First-principles data

O on As's site next to a vacancy of Ga in zinc-blende GaAs in F-43m (in its lowest form at each charge) was studied in DFT-HSE06, where its formation energy relative to the unstrained crystal at -1.5% hydrostatic volume strain, defect charge 0 equals -205 meV, its formation energy relative to the unstrained crystal at +1.5% hydrostatic volume strain, defect charge 0 equals 180 meV, its ΔE_f at -2% biaxial strain in the (001) plane, lowest-energy defect orientation, q = 0 equals -376 meV, its ΔE_f at +2% biaxial strain in the (001) plane, lowest-energy defect orientation, q = 0 equals 218 meV, its strain-induced shift in formation energy for the lowest-energy defect orientation, uniaxial stress along [110], -1% strain, q = 0 equals -140 meV and its strain-induced shift in formation energy for the lowest-energy defect orientation, uniaxial stress along [110], +1% strain, q = 0 equals 10 meV.

The Hf_In-Li_Zn associate in IGZO in P2/m (with its cations ordered, in its lowest form at each charge) was studied in DFT-HSE06 (remark: not checked against measurements), where its formation energy relative to the unstrained crystal at -1.5% hydrostatic volume strain, defect charge 0 equals -70 meV, its formation energy relative to the unstrained crystal at +1.5% hydrostatic volume strain, defect charge 0 equals 58 meV, its change in defect formation energy at -2% biaxial strain in the (001) plane for charge state 0 equals -20 meV, its change in defect formation energy at +2% biaxial strain in the (001) plane for charge state 0 equals -8 meV, its formation energy relative to the unstrained crystal at -1% strain under [100] uniaxial stress, defect charge 0 equals 12 meV and its formation energy relative to the unstrained crystal at +1% strain under [100] uniaxial stress, defect charge 0 equals -14 meV.